{"compound": "Ca2MgTe2S", "space_group": "Immm", "method": "r2SCAN meta-GGA", "mean nearest-neighbour (NN) distance of tellurium for a coordination number of 6 [angstrom]": 3.084}